First-principles data

rSCAN run on ZrTaC2 (R-3m) finished: electronic density of states near the Fermi level (within about 0.4 eV) = 0.266 states/eV per atom
PBE run on ordered TaSi0.5Ge0.5 (Imm2, orthorhombic) finished: electronic density of states near the Fermi level (within about 0.4 eV) = 0.430 states/eV per atom
r²SCAN+rVV10 run on In4Te3 (R-3m, rhombohedral), lead on the indium site (next to 6 Te), on 1 of 16 sublattice sites finished: electronic density of states near the Fermi level (within about 0.4 eV) = 0.383 states/eV per atom
LAK run on TiAl (Pmmm, orthorhombic), zinc on the titanium site (next to 5 Al and 7 Ti), dopant: Zn, 16.7% finished: electronic density of states near the Fermi level (within about 0.4 eV) = 0.698 states/eV per atom
vdW-DF-cx run on Co23B6 (Fm-3m), neutral C interstitial, 29-atom cell finished: electronic density of states near the Fermi level (within about 0.4 eV) = 1.122 states/eV per atom, spin polarisation of the electronic states near the Fermi level = -47.72 %, total spin magnetic moment of the cell = 24.52 Bohr magnetons, largest local spin magnetic moment μ_spin = 1.865 Bohr magnetons
r²SCAN run on CuNiS2 (P3m1) finished: electronic density of states near the Fermi level (within about 0.4 eV) = 0.474 states/eV per atom
PBEsol run on RhPt (R-3m, rhombohedral), neutral platinum-site vacancy, cell size N_atoms = 32 finished: electronic density of states near the Fermi level (within about 0.4 eV) = 1.519 states/eV per atom
LDA run on Fe7NiB4 (Amm2) finished: electronic density of states near the Fermi level (within about 0.4 eV) = 0.948 states/eV per atom, spin polarisation of the electronic states near the Fermi level = -13.29 %, largest local spin magnetic moment μ_spin = 1.826 Bohr magnetons
revPBE run on RuIrW2O10 (Cm, monoclinic) finished: electronic density of states near the Fermi level (within about 0.4 eV) = 0.233 states/eV per atom
r²SCAN run on In (I4/mmm, tetragonal), substitutional magnesium, on 1 of 27 sublattice sites finished: electronic density of states near the Fermi level (within about 0.4 eV) = 0.423 states/eV per atom
SCAN run on Ti3CN2 (P-3m1, trigonal), oxygen on the nitrogen site, on 1 of 8 sublattice sites finished: electronic density of states near the Fermi level (within about 0.4 eV) = 0.372 states/eV per atom
r²SCAN run on MoAl12 (Im-3, cubic), neutral interstitial boron atom, cell size N_atoms = 26 finished: electronic density of states near the Fermi level (within about 0.4 eV) = 0.271 states/eV per atom
PBEsol run on HfZrTiN3 (P3m1, trigonal), ε_biaxial = +3%, strain plane (0001) finished: electronic density of states near the Fermi level (within about 0.4 eV) = 0.365 states/eV per atom
r²SCAN+rVV10 run on HfNb2CN2 (C2/m, monoclinic) finished: electronic density of states near the Fermi level (within about 0.4 eV) = 0.351 states/eV per atom
rev-vdW-DF2 run on TiMoTe4 (P-6m2, hexagonal), vanadium on the molybdenum site, on 1 of 4 sublattice sites finished: electronic density of states near the Fermi level (within about 0.4 eV) = 0.595 states/eV per atom
PBE run on W3ZrGeSi4 (Cm, monoclinic) finished: electronic density of states near the Fermi level (within about 0.4 eV) = 0.239 states/eV per atom
PBE+D3 run on Ga4AlN3P2 (R3m, rhombohedral), silicon on the nitrogen site (next to 1 Al and 3 Ga), dopant: Si, 11.1% (remark: doubtful) finished: electronic density of states near the Fermi level (within about 0.4 eV) = 0.122 states/eV per atom
PBE run on SrZn13 (Fm-3c, cubic), gold on the zinc site (12-fold site), on 1 of 26 sublattice sites finished: electronic density of states near the Fermi level (within about 0.4 eV) = 0.158 states/eV per atom
vdW-DF2 run on Ir2PtNiSi4 (Pm, monoclinic) finished: electronic density of states near the Fermi level (within about 0.4 eV) = 0.248 states/eV per atom
r²SCAN run on ordered CdSe0.75Te0.25 (P4/mmm, tetragonal), bismuth on the tellurium site, on 1 of 4 sublattice sites finished: electronic density of states near the Fermi level (within about 0.4 eV) = 0.241 states/eV per atom
PBEsol run on Ba2CaPbNb4O12 (Fmmm), neutral Pb-on-Ba antisite, 40-atom cell finished: electronic density of states near the Fermi level (within about 0.4 eV) = 0.295 states/eV per atom
PBE run on marcasite-type CoTe2, nickel on the cobalt site, dopant: Ni, 12.5% finished: electronic density of states near the Fermi level (within about 0.4 eV) = 0.739 states/eV per atom, largest local spin magnetic moment μ_spin = 0.003 Bohr magnetons
r²SCAN+rVV10 run on TaMoTe4 (P-6m2, hexagonal), neutral tantalum-site vacancy, cell size N_atoms = 24 finished: electronic density of states near the Fermi level (within about 0.4 eV) = 0.261 states/eV per atom
vdW-DF2 run on Ti2CuAl (Cmmm), neutral Ti-on-Al antisite, 32-atom cell finished: electronic density of states near the Fermi level (within about 0.4 eV) = 1.015 states/eV per atom